Simulation summary

Formula & Space group & Theory & Volume [Å^3/atom] \\
\hline
CdGeN2 & I-42d & r²SCAN & 13.1 \\